{"compound": "ordered In0.25Ga0.25Al0.5N", "space_group": "P-42m, no. 111", "system": "under biaxial strain of +2% in the (001) plane", "method": "r2SCAN", "volume [Å³ per atom]": 12.0}